DFT results

crystal & space group & case & theory & net magnetization [μB/atom] \\
\hline
Rh$_{3}$Cr & Pm$\bar{3}$m, cubic & +2% biaxial (001) strain at constant perpendicular cell length & r²SCAN & 0.45 \\